DFT results

We ran HISS on an As vacancy carrying 2 added H near the interface of an Al2O3 layer on Ga-terminated GaAs(001) (1.7 Å beneath interface 1 in GaAs, upper cation-terminated (001) GaAs–Al2O3 interface) (remark: one site in one model; a metastable level in HSE06; the passivant doesn't stay bonded at the defect; the defect moves or rebonds away from this site; includes a wider rearrangement of the stack; its depth differs with its charge; the same calculation in HSE06 missed its lab check) and found that its trap energy E_T − E_V for the +3/+2 transition, with respect to the GaAs valence band is 0.75 eV.